First-principles data

According to r²SCAN, LiCaAlH6 (P-31c) has a m* of holes parallel to the (001) plane of 0.99 m₀ and a hole effective mass along c of 0.85 m₀.
At the r²SCAN level, Ga6 Ru5 Sc1 (Immm, orthorhombic) shows a mean Bader atomic volume of scandium of 10.1 Å^3, a mean Bader atomic volume of ruthenium of 17.4 Å^3 and a mean Bader atomic volume of gallium of 12.1 Å^3.
At the r²SCAN level, Cu5Au4Zn2 (P2/m) shows a CIELAB lightness L* of 84, a CIE 1976 a* coordinate of 6, a CIELAB yellow-blue coordinate b* of 8 and a colour coordinate C* (CIELAB) of 10.
According to r²SCAN, La2 Pd6 Si1 (R-3m, rhombohedral) has a ratio of absorption cross-section to particle volume for a small sphere suspended in water at wavelengths of 400 to 700 nm of 15 μm²/μm³ and a ratio of absorption cross-section to particle volume for a small sphere suspended in water at wavelengths of 700 to 1350 nm of 7.0 μm²/μm³.
According to r²SCAN, Ge1 In3 Pd4 Sr2 (P-4m2, tetragonal) has a magnitude of e²qQ/h at the Ge site of 16.8 MHz and a frequency of the uppermost Ge NQR line of 2.80 MHz.
At the r²SCAN level, Hg1 Pu1 Rh1 (Cmcm, orthorhombic) shows a n(Hg 5d) per atom summed over filled states of 9.9 and an EF-referenced center of mass of the occupied Hg 5d partial DOS of -7.60 eV.
According to r²SCAN, Co1 Si1 V1 (F-43m, cubic) has a Co–Si nearest-neighbor distance of 2.33 Å and a V–Co nearest-neighbor distance of 2.33 Å.
According to r²SCAN, Co1 Mn2 (Cmcm, orthorhombic) has a Mn 3d contribution to N(EF) in states per eV per Mn atom of 0.20 and a Co 3d contribution to N(EF) in states per eV per Co atom of 0.14.
At the r²SCAN level, Sr2CmOsO6 (P21/c, monoclinic) shows an Os–O nearest-neighbor distance of 1.97 Å, a nearest-neighbour distance d(Cm–O) of 2.29 Å and a Sr–O nearest-neighbor distance of 2.53 Å.
According to r²SCAN, Ca1 Ga2 La1 (Fm-3m, cubic) has a Ca 3d contribution to N(EF) in states per eV per Ca atom of 0.44, a La 5d contribution to N(EF) in states per eV per La atom of 0.65, a La 4f contribution to N(EF) in states per eV per La atom of 0.18, a Ga 4s contribution to N(EF) in states per eV per Ga atom of 0.053 and a Ga 4p contribution to N(EF) in states per eV per Ga atom of 0.57.
At the r²SCAN level, Ni2 Rh1 Sb6 (P-31m, trigonal) shows a N(EF) of 0.28 per eV per atom.
According to r2SCAN+rVV10, Br8 Mg1 Tl6 (Fm-3m, cubic) has an electron DOS effective mass of 0.31 m₀, an effective density of states in the conduction band at room temperature of 4.3e+18 per cm³, an energy separation to the next conduction band of 0.39 eV, an effective hole mass of 0.75 m₀, a density of states effective mass of holes of 1.7 m₀ and a valence-band effective DOS at room temperature of 5.6e+19 per cm³.
According to r2SCAN+U shifted to the HSE06 gap, Co1 Cu2 O6 Se1 (P-1, triclinic) has an index of refraction at 37° to the b-axis for a wavelength of 589 nm of 2.89, a 589 nm index of refraction with vibration direction nearly normal to (001) of 3.29 and a refractive index for 589 nm light polarised at an angle of 40° to the a-axis of 3.41.
At the r²SCAN level, N4 Pa2 Sr1 (Cmcm, orthorhombic) shows an energy above the hull (EAH) of 67 meV/atom, an E_coh of 6.52 eV atom⁻¹, a ρ of 8.85 g/cm^3 and a ΔEf with SOC of -1.728 eV atom⁻¹.
At the r²SCAN level, Ag2 Al1 Sc1 (Fm-3m, cubic) shows an average Bader charge of Sc of 1.55 e, an average Bader charge of Ag of -1.10 e and an average Bader charge of Al of 0.65 e.
At the r²SCAN level, Ga1 La1 Ni1 Rh1 Sb1 (P4/nmm, tetragonal) shows a Rh–Ga nearest-neighbor distance of 2.46 Å, a Ni–Sb nearest-neighbor distance of 2.58 Å and a La–Ni nearest-neighbor distance of 3.24 Å.
At the r²SCAN level, Zr3NiIr2Zn2Ga (Amm2) shows a mean Bader atomic volume of zirconium of 13.4 Å^3, a mean Bader atomic volume of nickel of 15.6 Å^3, a mean Bader atomic volume of iridium of 23.8 Å^3, a mean Bader atomic volume of zinc of 14.9 Å^3 and a mean Bader atomic volume of gallium of 15.7 Å^3.
At the r2SCAN+U level, Co2 O7 Pt2 (Fd-3m, cubic) shows an ε2^inter(0.5 eV) of 44, an ε2^inter(0.75 eV) of 20, an ε2^inter(1 eV) of 7.7, an ε2^inter(1.25 eV) of 4.7, an ε2^inter(1.5 eV) of 4.4 and an ε2^inter(2 eV) of 2.4.
According to r2SCAN+rVV10, Sc1 Se3 Y1 (C2, monoclinic) has a K/μ of 1.49, a speed of longitudinal sound waves of 4.49 km/s, a transverse wave speed cT of 2.68 km/s, an average speed of sound of 2.96 km/s, a TD of 298 K and a lower limit of lattice thermal conductivity of 0.63 W m-1 K-1.
According to r²SCAN, MgHfZr2C (P4/mmm) has a calculated band gap with SOC of 0.00 eV.
According to r²SCAN, C1 Co2 P1 Y1 (Cmcm, orthorhombic) has a largest sphere-integrated spin magnetisation of 0.47 Bohr magnetons.
According to r²SCAN, lithium magnesium alanate (P21/c, monoclinic) has a n(Al 3p) per atom summed over filled states of 1.7, a VBM-referenced center of mass of the occupied Al 3p partial DOS of -1.22 eV, a n(H 1s) per atom summed over filled states of 1.3 and a VBM-referenced center of mass of the occupied H 1s partial DOS of -1.67 eV.
At the r²SCAN level, Ga7Al3 (P-1) shows a n(Ga 4s) per atom summed over filled states of 1.2, an EF-referenced center of mass of the occupied Ga 4s partial DOS of -5.67 eV, a n(Ga 4p) per atom summed over filled states of 1.9, an EF-referenced center of mass of the occupied Ga 4p partial DOS of -4.16 eV, a n(Al 3p) per atom summed over filled states of 1.9 and an EF-referenced center of mass of the occupied Al 3p partial DOS of -4.76 eV.
At the r2SCAN+U shifted to the HSE06 gap level, Fe1 O8 P2 Ti1 (P21/m, monoclinic) shows a calculated E_onset − Eg of 0.02 eV, a photon energy at which the direct absorption coefficient reaches 10 μm⁻¹ of 4.10 eV, a direct-transition absorption coefficient α(589 nm) of 0.00 per μm and a limiting efficiency of a 0.5-micrometre-thick solar cell based on the direct absorption spectrum of 11.6 %.